At the DFT (r2SCAN) level, Cu2Ag (I4/mmm, #139) shows an energy of formation of 0.05 eV/atom.
According to DFT (r2SCAN), Ag4Zn3In (Immm, #71) has a states at the Fermi level per eV per atom of its element (Ag 4d) of 0.032, a states at the Fermi level per eV per atom of its element (Zn 3d) of 0.005, a states at the Fermi level per eV per atom of its element (In 5s) of 0.090 and a states at the Fermi level per eV per atom of its element (In 5p) of 0.36.
According to r2SCAN+U, ferrous pseudobrookite (FeTi2O5) has a shear modulus of 66.0 GPa, a Young's modulus of 177 GPa, a Poisson ratio of 0.34, a density of 4.14 g/cm³, a hydrostatic bulk modulus of 184 GPa and a universal anisotropy index of 0.22.
According to DFT (r2SCAN), Ta2O5 (C2/m, #12) has an electrons per atom (filled shells, Ta 5d) of 2.3, a band centre from the valence band top (filled shells, Ta 5d) of -3.48 eV, an electrons per atom (filled shells, O 2p) of 4.8 and a band centre from the valence band top (filled shells, O 2p) of -2.22 eV.
According to r2SCAN+U, NiV3(PO4)6 (P1, #1) has an energy above hull of 60 meV/atom and a density of 3.09 g/cm³.
According to r2SCAN+rVV10, Rb5AsS4Cl2 (Amm2, #38) has an electrons per atom (filled shells, Rb 4p) of 6.0, a band centre from the valence band top (filled shells, Rb 4p) of -10.19 eV, an electrons per atom (filled shells, As 4s) of 1.4, a band centre from the valence band top (filled shells, As 4s) of -12.52 eV, an electrons per atom (filled shells, As 4p) of 2.7 and an electrons per atom (filled shells, S 3p) of 4.9.
According to DFT (r2SCAN), TaFeNiIr (Pmmm, #47) has a field gradient Vzz (Ni) of -0.81 ×10²¹ V/m², a field gradient's asymmetry (Ni) of 0.43, a quadrupole coupling size (Ni) of 3.16 MHz and a highest NQR line (Ni) of 1.62 MHz.
At the DFT (r2SCAN) level, Ga2GeO5 (Pnnm, #58) shows a mean electron mass of 0.32 m_e.